{"compound": "gas-phase dissociative electron attachment e⁻ + InMe(NH2) → InMe⁻ + NH2", "method": "r2SCAN-D4//ωB97X-D3(BJ)", "remark": "not checked against measurements", "thermochemical threshold energy at 0 K [eV]": 1.37}